Computed values

[r²SCAN] Al_In near the a-Al₂O₃/a-In₃GaZn₂O₈ interface, 0.1 Å into the a-Al₂O₃ from interface 1 (remark: one site in one model; one charge is only metastable; the glass itself may hold the carrier; the same calculation in HSE06 missed its lab check): ε(+2/+1) − E_VBM, a-In₃GaZn₂O₈ = 0.08 eV, ε(+2/0) − E_VBM, a-In₃GaZn₂O₈ = 0.05 eV, ε(+1/0) − E_VBM, a-In₃GaZn₂O₈ = 0.01 eV
[HSE] extra H atom at an interstitial site near the amorphous HfO₂/amorphous In₃GaZn₂O₈ interface, distance to interface 1 = 3.0 Å, in a-In₃GaZn₂O₈, CN(O) = 1 at q = +1, CN(Hf) = 1 and CN(Zn) = 1 at q = -1 (remark: one site in one model; one charge is only metastable; the glass itself may hold the carrier; its depth differs with its charge; this method missed its lab check): ε(+1/-1) − E_VBM, a-In₃GaZn₂O₈ = 3.22 eV, (+1/-1) charge transition level below the CBM of amorphous In₃GaZn₂O₈ = -0.96 eV, ε(+1/-1) − E_VBM, a-HfO₂ = 3.52 eV, (+1/-1) charge transition level below the CBM of amorphous HfO₂ = 2.04 eV